Crystal	Space group	System	Method	Remark	Result
tetragonal Cu2FeSiSe4	I-42m, no. 121	absolute temperature 300 K	r2SCAN	-	lattice thermal conductivity κL in the a direction 6.3 W m⁻¹ K⁻¹; κph ∥ b 6.3 W m⁻¹ K⁻¹; κL,c 5.6 W m⁻¹ K⁻¹
rhombohedral CsCd(NO2)3	R3, no. 146	hole carriers	r2SCAN+SOC	-	S at carrier concentration 1e+18 cm⁻³ and T = 600 K 771 uV/K; S at carrier concentration 1e+19 cm⁻³ and T = 600 K 572 uV/K; S at carrier concentration 1e+20 cm⁻³ and T = 600 K 374 uV/K; S at carrier concentration 1e+21 cm⁻³ and T = 600 K 175 uV/K
orthorhombic Sr3Mo2N6	Imm2, no. 44	-	r2SCAN	signs depend on the cell's orientation	lattice-mediated part of the Pockels coefficient r51 4.69 pm/V; lattice-mediated part of the Pockels coefficient r13 1.56 pm/V; lattice-mediated part of the Pockels coefficient r33 1.15 pm/V; lattice-mediated part of the Pockels coefficient r23 0.27 pm/V; lattice-mediated part of the Pockels coefficient r42 0.27 pm/V
orthorhombic Ba3Ge5	Cmcm, no. 63	-	r2SCAN	-	ωp 2.2 eV; ⟨v_F²⟩^(1/2) 0.36 ×10⁶ m/s; total density of states at EF (spin up + spin down) 0.43 per eV per atom; electron-phonon coupling parameter λep 0.49; transport EPC parameter 0.50; λtr-weighted median phonon energy 12 meV
rhombohedral Zn3GaRhO6	R3m, no. 160	-	r2SCAN	signs depend on the cell's orientation	electronic EO coefficient r51^el -0.45 pm/V; electronic EO coefficient r13^el -0.37 pm/V; electronic EO coefficient r33^el 0.00 pm/V; electronic EO coefficient r22^el -0.08 pm/V
Mg2Ga2Se2S3	P-3m1	holes	HSE06+SOC	-	S at carrier concentration 1e+18 cm⁻³ and T = 300 K 606 uV/K; S at carrier concentration 1e+19 cm⁻³ and T = 300 K 411 uV/K; S at carrier concentration 1e+20 cm⁻³ and T = 300 K 234 uV/K; S at carrier concentration 1e+21 cm⁻³ and T = 300 K 66 uV/K
monoclinic C10H8AgN3O2	P2/c, no. 13	electrons as charge carriers	HSE06+SOC	-	S at carrier concentration 1e+18 cm⁻³ and T = 900 K -759 uV/K; S at carrier concentration 1e+19 cm⁻³ and T = 900 K -561 uV/K; S at carrier concentration 1e+20 cm⁻³ and T = 900 K -363 uV/K; S at carrier concentration 1e+21 cm⁻³ and T = 900 K -167 uV/K
cubic Ba2AlRuO6	Fm-3m, no. 225	absolute temperature 600 K	r2SCAN	-	wavenumber below which vibrational modes carry 50% of the heat current 69 cm⁻¹; wavenumber below which vibrational modes carry 90% of the heat current 276 cm⁻¹